DFT-HSE06 gives Ga2Li2SSe3 (#5) a computed electronic band gap of 3.37 eV.
DFT-r2SCAN gives Ru5Al (P-62m) (on the lattice of Cu5Al) a mean density of states in a window of roughly ±0.2 eV centred on EF of 1.031 states/eV per atom, an orientationally averaged unscreened plasma frequency of 5.073 eV, a free-carrier plasma energy in the ab plane of 5.163 eV, an unscreened plasma frequency along c of 4.889 eV, a (ρλ)_avg over directions of 7.549 10⁻¹⁶ Ω m² and a product of resistivity and electron mean free path in the ab plane of 7.503 10⁻¹⁶ Ω m².